At the PBEsol level, niobium nickel silicide (NbNiSi) [I4/mmm, tetragonal] shows an electrical resistivity at 300 K of 27 μΩ cm.
According to LDA, W3RhAl4 [Cmmm] has a volume of 14 Å³/atom.
At the MS-B86bl level, Pb5C4Ge [I-4m2, tetragonal] shows a N(E) within ~0.2 eV of E_F of 0.132 states/eV per atom.
According to PBEsol, MgZnGeSeS3 [P1, triclinic] has a volume of 22 Å³/atom.
At the HSE06 level, SnC [P42/mnm] (+1% uniaxial strain along [001]) (remark: doubtful: the pseudopotential, basis or grid may have caused an error) shows a calculated E_g (direct) of 2.487 eV.
According to HSE06, ScSnIO6 [P312, trigonal] has a calculated energy gap of 2.2 eV.
According to PBEsol+D3, indium gallium telluride (InGaTe3) [Cmc21, orthorhombic] (remark: doubtful: it includes the strain energy of another functional's geometry) has a formation energy from the elements of -0.2 eV atom⁻¹.
At the r2SCAN level, ordered Nb0.2Ta0.8 [I4/mmm, tetragonal] shows an electrical resistivity at 300 K of 18 μΩ cm.
According to HISS, InGa2N2As [P3m1, trigonal] (+1.2% biaxial strain in the (10-10) plane) has a volume of 16 Å³/atom.
At the PET-OMat-S (machine-learned potential) level, molybdenum niobium nitride (MoNb5N6) [P-62m, hexagonal] shows an arithmetic mean of the Voigt and Reuss shear moduli of 177.5 GPa, a Hill Young's modulus E_H of 451.3 GPa, an elastic tensor component C11 of 543.3 GPa, an elastic tensor component C12 of 232.0 GPa, an elastic tensor component C13 of 201.3 GPa and an elastic tensor component C33 of 604.9 GPa.
According to PBEsol+D3(BJ), AlAsGeSe [P3m1, trigonal] (remark: doubtful: the gap is so narrow that the bands may be crossed or inverted) has a calculated E_g (direct) of 0.582 eV.
According to PET-OMat-S (machine-learned potential), Co4Ni intermetallic [Immm, orthorhombic] (+2.4% biaxial strain in the (100) plane, other dimensions held) has a ΔE vs. the undeformed cell of 16.73 meV atom⁻¹ and an avg. in-plane stress (+ = tension) of 9.895 GPa.
At the PBEsol+D3 level, gold aluminum selenide (AuAlSe2) [C2/c, monoclinic] shows a conduction-band effective mass of 0.18 mₑ.
According to vdW-DF3-opt2, Co4NiPtGa6 intermetallic [I4/mmm, tetragonal] has a N(E) within ~0.4 eV of E_F of 0.438 states/eV per atom.
At the PET-OMat-S (machine-learned potential) level, Y2CoSn3 intermetallic [Cm, monoclinic] shows an arithmetic mean of the Voigt and Reuss shear moduli of 28.52 GPa, a Hill Young's modulus E_H of 75.45 GPa, a polycrystalline Poisson's ratio ν (Hill average) of 0.323, a longitudinal wave velocity of the polycrystalline aggregate of 3.950 km s⁻¹, a transverse sound velocity v_t of the polycrystalline aggregate of 2.021 km s⁻¹ and a θ_D^el of 235.3 K.
According to SevenNet-0 (machine-learned potential), Zn4OTeS2 [P-42m, tetragonal] has a volume of 20 Å³/atom.
At the PBEsol level, ZrAl2Ga intermetallic [I4/mmm, tetragonal] (remark: without LO-TO splitting) shows a highest-frequency Γ mode without LO–TO splitting of 305 1/cm.
At the PBEsol level, TaZrSi4 [Cm] shows a volume of 17 Å³/atom.
At the N12 level, barium copper sulfide (Ba2Cu3S5) [Cmmm, orthorhombic] (+2% biaxial strain in the (001) plane) shows a N(E) within ~0.2 eV of E_F of 0.357 states/eV per atom, a ΔE vs. the undeformed cell of 8.088 meV atom⁻¹ and an avg. in-plane stress (+ = tension) of 2.891 GPa.
According to PET-OMAD-S (machine-learned potential), cesium rubidium tin oxide (CsRbSn2O3) [R-3m, rhombohedral] has a volume of 24 Å³/atom.
According to PBEsol, hafnium vanadium indium carbide (HfVInC) [P-3m1, trigonal] (on the lattice of TiVInC) has a basal-plane resistivity due to electron-phonon scattering at room temperature of 27.63 μΩ cm, a phonon-limited resistivity along the c axis at room temperature of 63.19 μΩ cm, a dimensionless electron–phonon coupling λ_el-ph of 0.242 and a conduction-electron mean free path at room temperature of 8.471 nm.
At the HSE06 level, ordered W0.5Mo0.5Ge0.5Si1.5 [Cm, monoclinic] shows a formation energy from the elements of -0.3 eV atom⁻¹.
According to HSE06, WSi3C4 [Amm2, orthorhombic] has a volume of 11 Å³/atom.
At the r2SCAN+D3(BJ) level, TaBiO5 [C2/c] shows a volume of 17 Å³/atom.
At the vdW-DF-cx level, Au3Ni [P63/mmc] shows a volume of 16 Å³/atom.
At the PET-OMAD-S (machine-learned potential) level, CaBa3 [Fm-3m] shows an arithmetic mean of the Voigt and Reuss shear moduli of 5.12 GPa, a Hill Young's modulus E_H of 13.04 GPa, an elastic tensor component C11 of 13.16 GPa, an elastic tensor component C12 of 7.79 GPa, an elastic tensor component C44 of 7.88 GPa and a polycrystalline Poisson's ratio ν (Hill average) of 0.273.
According to PBEsol, TiPtGa intermetallic [P63/mmc, hexagonal] has a N(E) within ~0.2 eV of E_F of 0.592 states/eV per atom.
According to SevenNet-l3i5 (machine-learned potential), CdHg5Te6 [P31m] has a transverse sound velocity v_t of the polycrystalline aggregate of 1.274 km s⁻¹ and a θ_D^el of 128.0 K.
According to rev-vdW-DF2, Hf2GeN [P63/mmc, hexagonal] (+1.2% biaxial strain in the (0001) plane) has a volume of 15 Å³/atom.
According to revPBE0, rubidium thallium potassium hydride (Rb2TlKH4) [Cmmm, orthorhombic] has a calculated energy gap of 3.0 eV.
At the HSE06 level, V3MoSi2Ge2 [Pmm2, orthorhombic] shows a N(E) within ~0.2 eV of E_F of 0.440 states/eV per atom.
At the LDA level, tin lead germanide (SnPbGe4) [Imm2, orthorhombic] (+2.25% shear strain between [010] and [100]) shows a calculated energy gap of 0.0 eV.